Simulation summary

Ca₂Sc₃InO₈ [Cm] was studied in r2SCAN+rVV10 (remark: doubtful: it includes the strain energy of another functional's geometry), where its mixing energy relative to CaSc₂O₄ and CaIn₂O₄ in the Cmcm structure equals 8.593 meV per atom.